DFT results

compound  space group  system  theory  result
Mg4Sn3GeSb8  #1  -  hybrid DFT (HSE06)  calculated electronic band gap 1.0 eV
MoN  #194  (10-10)-plane biaxial strain: -1.2%  hybrid DFT (HSE06)  density of states within about 0.2 eV of the Fermi energy 0.280 states/eV per atom; strain energy 7.863 meV/atom; mean biaxial stress (tension positive) -10.57 GPa
Ti4Rh3Au5  #12  -  DFT (r2SCAN)  density of states within about 0.4 eV of the Fermi energy 0.935 states/eV per atom; maximum phonon frequency at Γ (simulation cell) 258.1 cm^-1; energy of mixing ΔE_mix (reference states: TiRh2 and TiAu2, both in space group Cmmm) 16.61 meV/atom
CsKH2S2  #6  (100)-plane biaxial strain: -1%  r2SCAN+SOC  cell volume per atom 27 Å³/atom
CaCu2Au3  #191  at the lattice parameters of CaCu2Zn3  DFT (r2SCAN)  density of states within about 0.2 eV of the Fermi energy 0.291 states/eV per atom; ħω_p (directional average) 5.974 eV; ab-plane unscreened plasma frequency 4.978 eV; c-axis Drude plasma frequency 7.583 eV; direction-averaged ρλ 12.04 10⁻¹⁶ Ω m²; ab-plane ρ × λ 16.02 10⁻¹⁶ Ω m²
Pb6CdSe7  #139  (110)-plane biaxial strain: -0.5%  DFT (r2SCAN)  calculated electronic band gap 0.8 eV
Zr2Ge  #140  -  DFT (r2SCAN)  lowest optical phonon frequency at Γ (imaginary shown as negative) 130.8 cm^-1
InBNAs  #38  -  rev-vdW-DF2  direction-averaged hole mass m_h (harmonic mean) 0.201 m₀; isotropic shear modulus μ (Hill approximation) 20.87 GPa; E_VRH 56.82 GPa; polycrystalline Poisson's ratio ν (Hill average) 0.361; longitudinal wave speed c_L in a polycrystal 4.622 km/s